DFT results

## VOCl3 + SiH2I2 → VOCl2I + SiH2ClI (gas-phase ligand exchange)
transition-state theory with Eckart tunneling on ωB97M-V//ωB97X-D3(BJ) results
remark: not checked against measurements
log10(k_∞/k_coll) at 100 °C: -19.8
log10(k_∞/k_coll) at 200 °C: -16.9
log10(k_∞/k_coll) at 300 °C: -15.0
log10(k_∞/k_coll) at 400 °C: -13.6

## the gas-phase protolysis Ti(N(CH3)2)2Cl2 + CH3OH → Ti(N(CH3)2)(CH3O)Cl2 + HN(CH3)2
transition-state theory with Eckart tunneling on ωB97M-V//ωB97X-D3(BJ) results
remark: this method missed its lab check on rates; overstated, as the saddle lies below the reactants
log10(k_∞/k_coll) at 100 °C: -5.8
log10(k_∞/k_coll) at 200 °C: -5.8
log10(k_∞/k_coll) at 300 °C: -5.8
log10(k_∞/k_coll) at 400 °C: -5.8

## the gas-phase ligand exchange In(C2H5)F2 + Zn(C2H5)2 → In(C2H5)2F + Zn(C2H5)F
transition-state theory with Eckart tunneling on ωB97M-V//ωB97X-D3(BJ) results
remark: not checked against measurements; overstated, as the saddle lies below the reactants; the pair may be trapped as a complex
log10(k_∞/k_coll) at 100 °C: -0.2
log10(k_∞/k_coll) at 200 °C: -1.2
log10(k_∞/k_coll) at 300 °C: -2.2
log10(k_∞/k_coll) at 400 °C: -2.9

## the gas-phase protolysis MoO2(OH)Cl + H2O → MoO2(OH)2 + HCl
transition-state theory with Eckart tunneling on ωB97M-V//ωB97X-D3(BJ) results
remark: this method missed its lab check on rates
log10(k_∞/k_coll) at 100 °C: -10.8
log10(k_∞/k_coll) at 200 °C: -9.5
log10(k_∞/k_coll) at 300 °C: -8.6
log10(k_∞/k_coll) at 400 °C: -8.0

## TiF4 + BBr3 → TiBrF3 + BBr2F (gas-phase ligand exchange)
transition-state theory with Eckart tunneling on ωB97M-V//ωB97X-D3(BJ) results
remark: not checked against measurements
log10(k_∞/k_coll) at 100 °C: -6.5
log10(k_∞/k_coll) at 200 °C: -6.0
log10(k_∞/k_coll) at 300 °C: -5.7
log10(k_∞/k_coll) at 400 °C: -5.5

## the gas-phase protolysis Ga(C2H5)2F + HF → Ga(C2H5)F2 + C2H6
transition-state theory with Eckart tunneling on ωB97M-V//ωB97X-D3(BJ) results
remark: this method missed its lab check on rates
log10(k_∞/k_coll) at 100 °C: -7.6
log10(k_∞/k_coll) at 200 °C: -6.8
log10(k_∞/k_coll) at 300 °C: -6.3
log10(k_∞/k_coll) at 400 °C: -5.9

## gas-phase protolysis Pt(MeCp)(CH3)3 + CH3C(O)OH → Pt(CH3C(O)O)(CH3)3 + MeCpH, MeCpH: 1-methylcyclopentadiene
transition-state theory with Eckart tunneling on ωB97M-V//ωB97X-D3(BJ) results
remark: this method missed its lab check on rates; part of the path wasn't followed, so the barrier may be higher
log10(k_∞/k_coll) at 100 °C: -16.4
log10(k_∞/k_coll) at 200 °C: -14.4
log10(k_∞/k_coll) at 300 °C: -13.0
log10(k_∞/k_coll) at 400 °C: -11.9

## gas-phase reaction CoCp(CO)2 + Si(OCH3)(OSiH3)3 → Co(CH3O)(CO)2 + Si(OSiH3)3(cyclo[CHCHCHCHCH]), second reactant: a molecular model of a methoxy group; surface modeled: silica
transition-state theory with Eckart tunneling on ωB97M-V//ωB97X-D3(BJ) results
remark: not checked against measurements; a lower saddle may exist; needs a change of spin, so may be far slower; another path, which needs no crossing of spins, may set the rate
log10 of the reactive fraction of collisions (spin-triplet route, 100 °C, infinite-pressure limit): -29.2
log10 of the reactive fraction of collisions (spin-triplet route, 200 °C, infinite-pressure limit): -23.5
log10 of the reactive fraction of collisions (spin-triplet route, 300 °C, infinite-pressure limit): -20.6
log10 of the reactive fraction of collisions (spin-triplet route, 400 °C, infinite-pressure limit): -18.6